Computed values

According to r2SCAN+U, Bi₂MgMnO₆ (R3, No. 146) has a number of electrons in occupied 2p states per O atom of 5.1 and an occupied O 2p band center relative to the valence band maximum of -2.70 eV.
At the r2SCAN+U level, AgCuF₃ (P2₁/c, No. 14) shows a number of electrons in occupied 4d states per Ag atom of 9.9, an occupied Ag 4d band center relative to the valence band maximum of -1.08 eV, a number of electrons in occupied 3d states per Cu atom of 9.1, an occupied Cu 3d band center relative to the valence band maximum of -3.79 eV, a number of electrons in occupied 2p states per F atom of 5.7 and an occupied F 2p band center relative to the valence band maximum of -4.14 eV.
According to r2SCAN, Zr₃PdO (Cmcm, No. 63) has a number of electrons in occupied 4d states per Zr atom of 2.9, an occupied Zr 4d band centre relative to E_F of -2.18 eV, a number of electrons in occupied 4d states per Pd atom of 9.1, an occupied Pd 4d band centre relative to E_F of -4.07 eV, a number of electrons in occupied 2p states per O atom of 4.8 and an occupied O 2p band centre relative to E_F of -7.21 eV.
At the r2SCAN level, Y₃CBi (Pm3̄m, No. 221) shows a number of electrons in occupied 4d states per Y atom of 2.1, a number of electrons in occupied 2p states per C atom of 3.4, an occupied C 2p band centre relative to E_F of -2.71 eV, a number of electrons in occupied 6s states per Bi atom of 1.6, an occupied Bi 6s band centre relative to E_F of -11.86 eV and a number of electrons in occupied 6p states per Bi atom of 3.7.
At the r2SCAN level, Sr₂RhPt₃Sb₄ (P4̄m2, No. 115) shows a number of electrons in occupied 4d states per Rh atom of 8.6, an occupied Rh 4d band centre relative to E_F of -2.20 eV, a number of electrons in occupied 5d states per Pt atom of 9.2, an occupied Pt 5d band centre relative to E_F of -3.73 eV, a number of electrons in occupied 5s states per Sb atom of 1.7 and an occupied Sb 5s band centre relative to E_F of -10.03 eV.
According to r2SCAN, Y₅Sc₄Rh₄ (I4/m, No. 87) has a number of electrons in occupied 4d states per Y atom of 2.0, an occupied Y 4d band centre relative to E_F of -1.83 eV, a number of electrons in occupied 3d states per Sc atom of 1.8, an occupied Sc 3d band centre relative to E_F of -1.77 eV, a number of electrons in occupied 4d states per Rh atom of 8.5 and an occupied Rh 4d band centre relative to E_F of -2.64 eV.
At the r2SCAN+U level, Co7(TeO3)4Br6 (C2/c) shows a number of electrons in occupied 3d states per Co atom of 7.2, an occupied Co 3d band center relative to the valence band maximum of -2.81 eV, a number of electrons in occupied 5s states per Te atom of 1.4, an occupied Te 5s band center relative to the valence band maximum of -8.75 eV, a number of electrons in occupied 5p states per Te atom of 1.9 and an occupied Te 5p band center relative to the valence band maximum of -4.63 eV.
At the r2SCAN level, CaYCo₄Ge₄ (P4/mmm, No. 123) shows a number of electrons in occupied 4p states per Ge atom of 3.2 and an occupied Ge 4p band centre relative to E_F of -3.52 eV.